Compound  Symmetry  Method  Result
Be2ZnCdSe3Te  Pmm2  DFT-PBE  average bond length from Zn to its 4 closest atoms 2.490 Å
ZnCd3Se2S2  No. 6  DFT-PBEsol  average bond length from Zn to its 4 closest atoms 2.400 Å; average bond length from Cd to its 4 closest atoms 2.580 Å
beta-zinc diphosphate  No. 12  DFT-PBE  average bond length from Zn to its 4 closest atoms 2.063 Å
Cd6Hg2MgZnTe10  No. 6  DFT-PBE  average bond length from Zn to its 4 closest atoms 2.734 Å; average bond length from Mg to its 4 closest atoms 2.843 Å
Zn5HgS6  No. 6  DFT-PBEsol  average bond length from Zn to its 4 closest atoms 2.332 Å
MgCdZnO3  Cm  DFT-r2SCAN  average bond length from Zn to its 4 closest atoms 1.990 Å
Mg3ZnSi4N8  No. 1  DFT-PBE  average bond length from Zn to its 4 closest atoms 2.082 Å
Mg2Zn5CdO8  Pm  DFT-r2SCAN  average bond length from Zn to its 4 closest atoms 1.991 Å; average bond length from Cd to its 4 closest atoms 2.162 Å